formula	symmetry	system	theory	remark	work function Φ [eV]	lab value
1H-AlCaSi	P-6m2	(11-20) facet, thickness t = 4.2 Å	DFT-PBEsol	-	3.81	-
beta-tin-type InSb	I-4m2	(100) surface, 11.6 Å film	DFT-PBEsol	-	4.42	InSb (F-43m): work function 4.77 eV (300 K, photoelectric emission)
VGaGe2	P3m1	(11-20) facet, thickness t = 8.2 Å	DFT-PBE	-	4.29	-
1T-TiSe2	-	isolated sheet, 2 monolayers	DFT-PBEsol	-	5.39	-
AlGaTi2	P4/mmm	(110) facet, thickness t = 8.0 Å	DFT-PBE	-	4.04	-
Ni2CoSi6	I4/mmm	(100) facet, thickness t = 7.6 Å	DFT-r2SCAN	-	4.98	-
Pt2GeSi	Pmma	(100) facet, thickness t = 9.8 Å	DFT-r2SCAN	-	4.86	-
HfSTe	P3m1	isolated sheet, 4 monolayers	DFT (LDA)	doubtful	4.89	-
TaN	P-62m	(10-10) facet, thickness t = 16.5 Å	DFT-PBEsol	-	4.45	TaN (phase not stated): work function 4.3 eV (film, approximate, gate metal)
rock-salt NbC	Fm-3m	(001) surface, 17.7 Å film	DFT (LDA)	-	3.99	NbC (Fm-3m): work function 3.8 eV
In	-	(10-11) film, about 12 Å thick	PW91	-	3.75	-
NiSeS	P2_1/c	(001) facet, thickness t = 5.7 Å	optB88-vdW	-	5.21	-
Nb3CN2	Immm	(001) surface, 9.4 Å film	DFT-PBEsol	-	3.49	-
NiCoSi2	Pmm2	(110) facet, thickness t = 6.5 Å	DFT-PBEsol	-	4.91	-
Sc2BC2	-	(110) slab, slab thickness of about 9 Å	DFT-PBE	-	3.28	-
D019 GaFe3	-	(0001) facet, thickness t = 6.2 Å	DFT-r2SCAN	-	4.77	-